[DFT (PBEsol)] Cu₅ScY₄ in P4/mmm (remark: without LO-TO splitting): top zone-centre optical mode = 222 cm⁻¹
[DFT (PBEsol)] AlNiPdTi in F4̄3m (remark: without LO-TO splitting): top zone-centre optical mode = 296 cm⁻¹
[PET-OMAD-S+D3(BJ) (machine-learned potential)] Al₂GeSe in I4̄2d (remark: without LO-TO splitting): top zone-centre optical mode = 402 cm⁻¹
[DFT (PBEsol)] MoCuAl4 in P4/mmm (remark: without LO-TO splitting): top zone-centre optical mode = 330 cm⁻¹
[DFT (PBEsol)] CaAg2SiSe4 in I222 (remark: without LO-TO splitting): top zone-centre optical mode = 402 cm⁻¹
[MACE-MPA-0 (machine-learned potential)] Hf3Pt2NiAl3 in P-62m (remark: without LO-TO splitting): top zone-centre optical mode = 291 cm⁻¹
[PET-OMat-S (machine-learned potential)] Ga₂Zn₂SrBa₂ in R3̄m (remark: without LO-TO splitting): top zone-centre optical mode = 155 cm⁻¹
[MACE-MPA-0 (machine-learned potential)] Bi₄ScMg₂Ba₂ in C2/m (remark: without LO-TO splitting): top zone-centre optical mode = 236 cm⁻¹
[DFT (PBEsol)] AlMoTi₂ in P4/mmm (remark: without LO-TO splitting): top zone-centre optical mode = 316 cm⁻¹
[DFT (PBEsol)] Mo₂Ta in P4/mmm (remark: without LO-TO splitting): top zone-centre optical mode = 258 cm⁻¹
[DFT (PBEsol)] ZrRh3Zn2 in P-3m1 (remark: without LO-TO splitting): top zone-centre optical mode = 231 cm⁻¹
[SevenNet-0+D3(BJ) (machine-learned potential)] W3S4Te2 in Cm (remark: without LO-TO splitting): top zone-centre optical mode = 401 cm⁻¹